DFT results

Compound  Symmetry  Theory  Remark  Maximum zone-center phonon frequency (no LO-TO splitting) [cm-1]
LaYS2  P4/mmm  HISS  without LO-TO splitting  309
Ge3Si4C7  R3m  HSE  without LO-TO splitting  938